Simulation summary

| formula | space group | functional | result |
|---|---|---|---|
| Sr5N2Se2 | C2/m | r²SCAN+rVV10 | elastic constant (C44) 32.9 GPa; elastic constant (C55) 34.5 GPa; elastic constant (C66) 33.1 GPa; elastic constant (C15) 0.2 GPa; elastic constant (C25) -7.3 GPa; elastic constant (C35) 13.2 GPa |
| ZrPd2Pt | P4/mmm, No. 123 | DFT-r2SCAN | bulk modulus 205 GPa |
| Sr3MgGe2O8 | C2/c, No. 15 | r²SCAN+SOC | valence spin splitting 0.00 meV; valence spin splitting coefficient α 0.00 eV Å; conduction spin splitting 0.00 meV; conduction spin splitting coefficient α 0.00 eV Å |
| CuAu4Zn3 | I4/mmm, No. 139 | DFT-r2SCAN | resistivity times mean free path along worst axis 8.56 ×10⁻¹⁶ Ω m² |
| Ca2GaSbP | P2_1/m, No. 11 | r²SCAN+rVV10 | interband ε2 (3 eV) 9.9; interband ε2 (5 eV) 8.9 |
| Ca2Au3Ga | Pmm2, No. 25 | DFT-r2SCAN | nearest neighbours (Au–Ga) 2.53 Å; nearest neighbours (Au–Au) 2.77 Å; nearest neighbours (Ca–Au) 3.10 Å |
| Cs2KCdF6 | Fm-3m | DFT-r2SCAN | calculated whole band gap of the insulating spin 6.62 eV |
| Co4NiRh2Pt2 | C2/m, No. 12 | DFT-r2SCAN | states at Fermi level with spin-orbit coupling 0.75 per eV per atom; cohesive energy with spin-orbit coupling 4.92 eV/atom |